Calculated properties

- reaction Ru(Me-amd)2(CO)2* → Ru(Me-amd)2(CO)* + CO* on Ru(0001) precovered with 5.0 H per nm², 1.59 nm² cell, Me-amd: N,N'-dimethylacetamidinate: RPBE//rev-vdW-DF2 (remark: the search may have missed a lower arrangement of the layer; the clean surface was searched harder than the layer) transition-state energy relative to that on the clean surface, both referenced to the gas phase 0.18 eV
- In-Zn-O in the amorphous phase (In:Zn at. ratio 1:1), In atom (bonded to 5 O; to 4 O without the defect; 2.53 Å from the defect) at an O vacancy holding two H (charge +2; as one H on metal and a hydroxyl; the missing O was bonded to 3 In; nearest metals In at 1.9 Å, In at 2.3 Å, In at 2.7 Å, Zn at 3.3 Å and Zn at 3.4 Å): HSE06 on r²SCAN geometries (remark: such values missed their lab check, which had only other elements; a learned potential made the glass; includes a lasting rearrangement of the glass) ¹¹⁵In quadrupolar coupling constant C_Q -288 MHz
- bare (10-10) face of GaN, surface Ga atom (bonded to 3 N, and to Cl of the adsorbate; 0.1 Å below the adsorbate-free surface's top heavy atom) beside reacted AlMe2Cl (split into CH3AlCl (on Ga and N) and CH3 (on Ga)), surface concentration Γ = 1.01 nm⁻²: HSE06 ΔSCF on r²SCAN+rVV10 geometries (remark: its lab check passed, but had no case like this; its calibration, in a metal, may not carry over; other products may be lower) Ga 2p3/2 core ionization energy (relative to the vacuum level of the surface with no adsorbate, calibrated using one experimental peak) 1122.07 eV
- bare tetragonal SrTiO3(001), TiO2-ended, ordered monolayer of C6H6O (R-OH → RO* + H*, R = phenyl, H* on a surface anion), coverage 3.3 molecules nm⁻², 1 per surface cell: rev-vdW-DF2 (remark: this kind of calculation missed its lab check) height of the monolayer's topmost atom above that of the uncoated surface, excluding hydrogen atoms 4.4 Å
- gaseous Mo(CO)4(OH2), name: aquatetracarbonylmolybdenum: binary-encounter-Bethe (BEB) theory on G0W0 levels//ωB97X-D3(BJ) (remark: not checked against measurements) peak value of the total electron ionisation cross-section Q_ion 21.8 Å², E(σ_max) for electron-impact ionization 83 eV
- monoclinic ZrO2 [P21/c], Ni on Zr's site, charge -2, spin 1, about C1 symmetry, nucleus: O with 3 Zr at 2.10 to 2.22 Å and 1 Ni at 2.27 Å, 2.27 Å from the atom with the most spin: HSE06 hybrid DFT Fermi contact hyperfine coupling a_iso of ¹⁷O -10.7 MHz, ¹⁷O dipolar hyperfine coupling T (A∥ = a_iso + 2T) -2.95 MHz, ¹⁷O NQCC -0.49 MHz, η_EFG 0.79, net unpaired spin inside the atomic Voronoi polyhedron 0.026 electrons, s-projected spin magnetization within the atom's PAW sphere 0.003 electrons
- loss of one H atom from adsorbed CH3C(CH)OH to the surface, forming CH3C(CH)O* and H*, on Al-terminated NiAl(100): harmonic transition-state theory on RPBE//rev-vdW-DF2 200 °C forward rate constant, log10(k/s⁻¹) 10.9, 300 °C forward rate constant, log10(k/s⁻¹) 11.2, 400 °C forward rate constant, log10(k/s⁻¹) 11.4, log10 of the site-normalized backward rate constant in s⁻¹ at unit coverages, 300 °C -3.0
- molybdenum [Im-3m, cubic], periodically ordered alloy containing 1 W_Mo per 16 Mo lattice sites, uncharged Mo15W ordered cell, symmetry Pm-3m, pulled along [100] under uniaxial stress: r2SCAN meta-GGA d_min(Mo–Mo) at peak stress (neighbor pairs of the unstrained lattice) 2.78 Å, largest separation of initially neighboring molybdenum atoms at the highest stress reached 3.57 Å, minimum Mo–W distance at maximum stress among atoms that are neighbors in the unstrained crystal 2.78 Å, length of the longest original Mo–W bond at the stress maximum 3.55 Å
- β-silicon nitride [P63/m, hexagonal], Ir_i, charge -2, spin 1/2, about C3h symmetry, nucleus: N with 3 Si at 1.73 to 1.75 Å, 5.42 Å from the atom with the most spin, mean of 6 alike: r²SCAN on HSE06 geometries (remark: this charge is never the stable one; in a test radical the isotropic part was over 25% off the all-electron value) a_iso(¹⁴N) 0.90 MHz, ¹⁴N anisotropic hyperfine constant b (A∥ = a + 2b) 0.11 MHz
- solid-phase V(C5H5)2F, P2/c phase, molecular solid, 4 formula units in each primitive cell: r²SCAN+rVV10//rev-vdW-DF2 (remark: the same calculation in rev-vdW-DF2 missed its lab check on differences between like compounds) static sublimation energy without vibrational contributions 113.3 kJ/mol, solid-to-gas enthalpy change at 298 K 106.9 kJ/mol
- quartz (silica) [P3221, trigonal], C_Si–Ge_Si center, M_tot = 0 μ_B at q = 0, M_tot = 1 μ_B at q = -1: DD-r²SCAN (remark: one charge is never the lowest (negative U)) transition level ε(0/-1) measured from the VBM 8.66 eV, transition level ε(0/-1) measured down from the CBM 1.93 eV
- ring opening of Si(OH)2O(SiH2O), a cluster model of strained SiO2, by OH⁻ in aqueous solution at the Si–O bond of Si(OH)2-O, 3 extra explicit H2O, [etchant] = 1 M, second alternative to the lowest path found, associative: PBE0-D3(BJ)/SMD//B3LYP-D4 (remark: this method missed its lab check) Δ‡G at 25 °C (greatest increase from the reactants or any preceding local minimum) 45.7 kJ/mol
- cubic silicon [Fd-3m, cubic], substitutional Rh on the Si site at a perfect 60° dislocation, Burgers vector 1/2⟨110⟩, line along ⟨110⟩, glide plane (111), core structure: glide set, with a 5/7 ring and its core atoms paired along the line, one defect per 15.4 Å of line: r2SCAN meta-GGA shortest interatomic distance from Rh in the bulk crystal (charge state +1) 2.33 Å, Löwdin atomic charge on Rh in the bulk (q = +1) 0.17 e
- bixbyite indium oxide, Mo_In–O_i center, charge +1, C1 symmetry, local vibrational mode: the highest of 6, mainly a stretch of Mo-O: r2SCAN meta-GGA tilt of the defect O atom's oscillation direction away from ⟨110⟩ 17 deg
- gas-phase reaction HfCpCl3 + Si(OSiH3)3 → HfCpCl2 + SiCl(OSiH3)3, second reactant: a molecular model of an E′ centre, which is a threefold Si with an unpaired electron; surface modeled: silica: ωB97M-V//ωB97X-D3(BJ) (remark: not checked against measurements; strong spin-orbit coupling is left out) reaction free energy ΔG at 100 °C and 1 bar -17.6 kJ/mol, reaction free energy ΔG at 200 °C and 1 bar -16.2 kJ/mol, reaction free energy ΔG at 300 °C and 1 bar -14.8 kJ/mol, reaction free energy ΔG at 400 °C and 1 bar -13.4 kJ/mol
- wurtzite zinc oxide, Li_Zn–Li_Zn center, charge -1, spin 1/2, about C1 symmetry, nucleus: O with 2 Zn at 1.98 to 1.99 Å and 1 Li at 2.04 Å, with the most spin: r²SCAN on HSE06 geometries ¹⁷O NQCC -9.40 MHz, net unpaired spin inside the atomic Voronoi polyhedron 0.620 electrons
- reaction Rh(CH2CHCHCH2)(Cp)* + O* → Rh(CH2CHCHCH)(Cp)* + OH* on Rh(100): optB88-vdW//rev-vdW-DF2 (remark: this method puts whole depositions too far uphill; an adsorbate's ring lies on the surface, and has nearly left its metal) reaction energy for separately adsorbed reactants and products -0.38 eV
- Si3H8 adsorbed on Si-terminated Mo3Si(110) precovered with 5.9 I per nm², 1.35 nm² cell: RPBE//rev-vdW-DF2 (remark: a rough estimate, and no saddle) adlayer penetration energy, referenced to the gas-phase molecule 2.30 eV
- N adatom on Ir(111) at an initial EtCp coverage of 1.9 nm⁻², cell cross-section 1.61 nm^2: rev-vdW-DF2 closest N(ads)–Ir(surf) contact 1.96 Å
- 4H-silicon carbide, Ga_Si–H_i center, 4H polytype, charge 0, on the Si site with 4 C at 1.89 to 1.90 Å, atom: C with 1 H at 1.10 Å and 3 Si at 1.87 to 1.89 Å, 1.1 Å from the defect: r²SCAN ΔSCF (remark: such values missed their lab check) C 1s initial-state CLS vs. the equivalent site in defect-free bulk 0.50 eV, ΔE_B(C 1s) due to final-state effects (vs. the same site in the pristine host) 0.06 eV
- non-crystalline In–Ga–Zn oxide with [In]:[Ga]:[Zn] = 1:3:6, Zn atom (neighbours O at 1.96, 1.98 and 2.05 Å; H at 1.58 Å; nearest metal Zn at 2.87 Å; 1.58 Å from the defect) at interstitial H (charge -1; as H on metal; nearest metals Zn at 1.6 Å, In at 2.2 Å, Zn at 2.6 Å, Ga at 2.7 Å and Ga at 3.1 Å): HSE06 ΔSCF on r²SCAN geometries (remark: not checked against measurements; a learned potential made the glass; usually not the lowest form at this charge; includes a lasting rearrangement of the glass; without the cell's charged background, about 0.2 eV higher per unit of positive charge) ΔBE(Zn 2p) relative to the Zn mean in the defect-free film 0.00 eV
- an O vacancy near the interface of SiO2 on 4H-SiC(11-20), 3.2 Å into the amorphous SiO2 from interface 1, total charge 0, reaction: Si-Si + H2 → Si-H + H-Si: RPBE (remark: one path at one site in one model; may include a change elsewhere in the stack; not checked against measurements) forward activation energy 2.61 eV, reverse barrier 2.35 eV, total-energy change from initial to final state 0.26 eV
- cubic cobalt aluminide [Pm-3m, cubic], isolated [100] nanowire with a diameter of 2.11 nm, made, 88-atom Al44Co44 repeat unit: DFT (PBEsol) (remark: not checked against measurements) energy per atom relative to the bulk crystal at 0 K 0.376 eV atom⁻¹, (E − E_bulk)/A at 0 K (A the nominal surface area) 2.83 J m⁻²
- monoclinic ordered Sc0.125Al0.875N [Cm, monoclinic], Au_Al, ordered-alloy cell, site 2a, N coordination number 4, mean interatomic distance to these N atoms 1.91 Å: DD-RSH-CAM r_min(Au–N), charge state q = +4 2.01 Å, displacement of Au from the lattice site in charge state +4 0.72 Å, r_min(Au–N), charge state q = +1 2.12 Å, displacement of Au from the lattice site in charge state +1 0.31 Å, r_min(Au–N), charge state q = 0 2.13 Å, displacement of Au from the lattice site in charge state 0 0.19 Å
- Hf_i in amorphous Ru70Ta30, initially placed in the largest voids and relaxed, averaged over sites: r2SCAN meta-GGA (remark: this method missed its lab check; a learned potential made the glass; single hops understate the barrier to diffusion) minimum migration energy for one hop 2.13 eV
- amorphous H12Si108 (a-Si:H, 10 at.% H), reaction Si-Si + H2S → Si-SH + H-Si of one molecule with one Si-Si bond, at one representative 2.41 Å bond, attacked Si coordinated to 4 Si, leaving Si coordinated to 4 Si at 90°, 107° and 118° to that bond: rev-vdW-DF2 on r²SCAN+rVV10 geometries (remark: the same calculation in r2SCAN+rVV10 missed its lab check on reaction energies; a learned potential made the glass; some cells of the glass have a lower form) reaction energy ΔE referenced to the isolated molecule and the bare glass, negative if favorable -0.35 eV
- HfZrO4 [Cmmm], Ca on Zr's site: DD-RSH-CAM r_min(Ca–O), charge state q = +2 2.12 Å, displacement of Ca from the lattice site in charge state +2 0.79 Å, r_min(Ca–O), charge state q = +1 2.11 Å, displacement of Ca from the lattice site in charge state +1 0.38 Å, r_min(Ca–O), charge state q = -1 2.23 Å, displacement of Ca from the lattice site in charge state -1 0.10 Å
- cubic strontium oxide [Fm-3m, cubic], cleavage along the (111) plane, cleaved between atomic layers 1.49 Å apart, one surface Sr-terminated and the other O-terminated: r²SCAN+rVV10 on r²SCAN geometries (remark: not checked against measurements) critical stress σ_c for rigid cleavage, estimated at the r²SCAN peak-stress opening 42.7 GPa
- the gas-phase dissociation MnCp(CO)(OH2) → MnCp(CO) + H2O: PBE0-D3(BJ)//ωB97X-D3(BJ) (remark: not checked against measurements; a ground state's spin is unsure) D_0 0.24 eV
- tetragonal copper dialuminide [I4/mcm, tetragonal], unsupported 0.99-nm-thick nanosheet with (110) faces, made, atomic layers: 9, termination: Al on both faces, as-cut spacing to next Al layer: 1.35 Å, adsorbate: ordered Cl on top face, coverage: 4.9 atoms/nm²: RPBE on rescaled r²SCAN geometries (remark: not checked against measurements) energy of adsorption per chlorine atom from 1/2 Cl2, negative when bound, neglecting zero-point vibrations -2.23 eV
- cubic tungsten mononitride [Pm-3m, cubic], diffusion of interstitial S, at the highest saddle point of the 3D migration path, S with 5 N and 4 W neighbors and host N off-site, while at the energy minimum S displaces one N and sits on its site: r2SCAN meta-GGA S LVM energy (lowest of 3 modes, fixed host) 34 meV, second-lowest of the three local vibrational mode energies of S (host atoms fixed) 45 meV, highest S vibrational frequency ħω in the rigid-lattice approximation 47 meV
- monoclinic hafnium oxide, C_O–S_O center, lowest-energy configuration for each charge state: r2SCAN meta-GGA (remark: not checked against measurements) lowest principal elastic dipole moment at charge 0 (positive sign: defect expands the lattice) 2.2 eV, intermediate principal elastic dipole component, charge 0 (sign convention: positive = expansive) 6.1 eV, largest eigenvalue of the defect force-dipole tensor at charge 0 (positive when the defect expands the lattice) 24.6 eV